Computed values

Ti$_{4}$Si$_{3}$C [Pm-3m] by HSE06 → B$_{0}$ 144 GPa
NiAgP [F-43m] by PET-OMat-S (machine-learned potential) → B$_{0}$ 118 GPa
ZrBi$_{2}$MgO$_{6}$ [R-3] by PBEsol → B$_{0}$ 95 GPa
MoNbGe$_{2}$ [Imm2] by PBEsol → B$_{0}$ 176 GPa
Ti$_{2}$HfN$_{2}$ [Immm] by PET-OMat-S (machine-learned potential) → B$_{0}$ 195 GPa
Sc2TiC2 [C2/c] by PBEsol → B$_{0}$ 131 GPa
YClI2 [C2/m] by PET-OMat-S+D3(BJ) (machine-learned potential) → B$_{0}$ 10 GPa
Hg$_{2}$SSe [Pmn2$_{1}$] by Stillinger-Weber (force field) → B$_{0}$ 59 GPa